Computed values

Calculations on a neutral O interstitial in Fe4RhPt [F-43m] (24-atom cell, from the pure elements) with DFT (PBEsol) yield a formation energy of 0.94 eV.